First-principles data

At the r2SCAN meta-GGA level, Ba4SrO5 (barium strontium oxide) (space group I4/m, no. 87) (+1.12% shear deformation between [110] and [001]) shows a mean distance to the closest neighbouring atom of 2.665 Å, a min. O–1NN distance of 2.610 Å and a longest O bond length in the first coordination shell of 2.879 Å. At the r2SCAN meta-GGA level, LuZrGe (lutetium zirconium germanide) (space group P4/nmm, no. 129) (at the lattice parameters of ScZrGe) shows a mean distance to the closest neighbouring atom of 2.863 Å and an average distance from the Lu site to its 5 nearest neighbors of 2.920 Å. At the r2SCAN meta-GGA level, wurtzite indium nitride (+5.4% shear deformation between [1-100] and [11-20]) shows a mean distance to the closest neighbouring atom of 2.160 Å, a min. N–1NN distance of 2.160 Å and a longest N bond length in the first coordination shell of 2.173 Å. At the r2SCAN+D3(BJ) level, VS2 (vanadium disulfide) (space group R3m, no. 160) (-3.6% strain along the [1-100] axis, no transverse cell relaxation) shows a mean distance to the closest neighbouring atom of 2.318 Å, a min. S–1NN distance of 2.317 Å and a longest S bond length in the first coordination shell of 2.343 Å. At the r2SCAN meta-GGA level, the Ta-Nb-Cr-Mo compound TaNb2Cr2Mo (space group Cmmm, no. 65) (biaxially strained by +2.4% in the (010) plane, cell otherwise fixed) shows a mean distance to the closest neighbouring atom of 2.680 Å, a min. Ta–1NN distance of 2.655 Å and a longest Ta bond length in the first coordination shell of 3.246 Å. At the HSE06 hybrid DFT level, BeGaAlTe4 (beryllium gallium aluminum telluride) (space group I-4, no. 82) (biaxially strained by +1.6% in the (001) plane, cell otherwise fixed) shows a mean distance to the closest neighbouring atom of 2.536 Å, a min. Te–1NN distance of 2.490 Å and a longest Te bond length in the first coordination shell of 2.655 Å. At the r2SCAN meta-GGA level, O8 Pb1 Si2 Sn1 (space group C2/m, no. 12) (at the lattice parameters of SnGeSi2O8) shows a mean distance to the closest neighbouring atom of 1.783 Å and an average distance from the Pb site to its 6 nearest neighbors of 2.057 Å. At the r2SCAN meta-GGA level, Be2 Bi1 Ge2 Sb3 (space group C2, no. 5) (at the lattice parameters of Be2Si2BiSb3) shows a mean distance to the closest neighbouring atom of 2.478 Å and an average distance from the Ge site to its 4 nearest neighbors of 2.651 Å. At the r2SCAN meta-GGA level, IrRhZnGa (space group F-43m) (+3% biaxial strain in the (110) plane, other dimensions held) shows a mean distance to the closest neighbouring atom of 2.621 Å, a min. Ga–1NN distance of 2.618 Å and a longest Ga bond length in the first coordination shell of 2.679 Å. At the r2SCAN meta-GGA level, ZrC (zirconium carbide) (space group P6/mmm, no. 191) (at the lattice parameters of ZrO) shows a mean distance to the closest neighbouring atom of 2.280 Å and an average distance from the C site to its 5 nearest neighbors of 2.295 Å. According to r2SCAN meta-GGA, HfZr2VN4 (hafnium zirconium vanadium nitride) (space group P2/m, no. 10) (at the lattice parameters of HfZr2TaN4) has a mean distance to the closest neighbouring atom of 2.246 Å and an average distance from the V site to its 6 nearest neighbors of 2.241 Å. At the r2SCAN meta-GGA level, Mg5SSe4 (space group I4/mmm) (+1.5% biaxial strain in the (001) plane, other dimensions held) shows a mean distance to the closest neighbouring atom of 2.674 Å, a min. Se–1NN distance of 2.665 Å and a longest Se bond length in the first coordination shell of 2.788 Å. According to HSE06 hybrid DFT, GaAsO4 (gallium arsenate) (space group C2221, no. 20) (at the lattice parameters of GaPO4) has a mean distance to the closest neighbouring atom of 1.701 Å and an average distance from the As site to its 4 nearest neighbors of 1.675 Å. According to r2SCAN meta-GGA, delta-AuSn (space group P63/mmc, no. 194) (+0.5% [11-20] uniaxial strain) has a mean distance to the closest neighbouring atom of 2.838 Å. At the HSE06 hybrid DFT level, Ba2AuN (space group R-3m) shows a mean distance to the closest neighbouring atom of 2.938 Å, an a of 4.063 Å, a c-axis lattice parameter of 23.96 Å and an average distance from the Ba site to its 3 nearest neighbors of 2.770 Å. At the r2SCAN meta-GGA level, CoPdCu2In (space group P3m1) (on the lattice of CoPdAu2In) shows a mean distance to the closest neighbouring atom of 2.621 Å and an average distance from the Cu site to its 11 nearest neighbors of 2.821 Å.